DFT results

FePtNi6 in P4/mmm / r²SCAN / net magnetization 0.95 μB/atom
CoMnO2 in R-3m, no. 166 / PBE+U / net magnetization 0.50 μB/atom
CrSbCl in P3m1 / rev-vdW-DF2 (remark: not the ground state) / net magnetization 1.19 μB/atom
Heusler MnRh2Ge / PW91 / net magnetization 1.17 μB/atom; vs measured: saturation moment per atom 1.07 μB (L2_1)
MnFeC2O6 in R-3, +3% biaxial strain in the (0001) plane, other dimensions held / PBE / net magnetization 0.10 μB/atom
CdSn3Cu2O6 in P4mm, -2.25% biaxial strain in the (001) plane / r²SCAN+rVV10 / net magnetization 0.04 μB/atom
FeIr in R-3m, no. 166, +1.5% biaxial strain in the (0001) plane / PBE / net magnetization 0.00 μB/atom
AgCrZrTe4 in P2/m, no. 10 / r²SCAN / net magnetization 0.43 μB/atom
Ba2Mn3As2O2 in I-4m2, no. 119, -3% uniaxial strain along [110], other dimensions held / PBEsol / net magnetization 0.44 μB/atom
NaFeMnO4 in Imma, no. 74, -0.75% uniaxial strain along [001] / PBE / net magnetization 0.26 μB/atom
Fe3N4 in Fd-3m, no. 227 / PBE / net magnetization 0.43 μB/atom
Mo2CoNiSi2 in R-3m, no. 166 / AM05 / net magnetization 0.20 μB/atom
Co5Pt3Pd2 in P2/m, no. 10, spins ferromagnetic / PBEsol / net magnetization 1.09 μB/atom
Mn2BiCl in P3m1, no. 156, at 3 GPa / PBE / net magnetization 0.00 μB/atom
MnNiAs in P-62m, no. 189, at 6 GPa / revPBE / net magnetization 0.83 μB/atom
HfVO4 in P21/c / PBE / net magnetization 0.17 μB/atom
GaMn in Pm-3m / RPBE (remark: not the ground state) / net magnetization 0.00 μB/atom
Ge2V2Te5 in P-3m1, no. 164, on the lattice of Ge2Sb2Te5 / rev-vdW-DF2 / net magnetization 0.45 μB/atom
ordered Ba0.5Ca0.5RuO3 in P4/mmm, no. 123 / LDA / net magnetization 0.20 μB/atom
Mn5NiSnGe in Amm2, no. 38 / r²SCAN / net magnetization 1.91 μB/atom
manganese titanate-I, -4.5% biaxial strain in the (0001) plane / HSE06 / net magnetization 0.00 μB/atom
HfVN2 in P4/mmm, no. 123, spins ferromagnetic / PBE (remark: doubtful) / net magnetization 0.30 μB/atom
CrNiTe2 in P-3m1, no. 164, +3% uniaxial strain along [11-20], other dimensions held / PBEsol / net magnetization 0.68 μB/atom
VSnS4 in C2/m, +2.4% uniaxial strain along [001] / PBE+D3(BJ) / net magnetization 0.11 μB/atom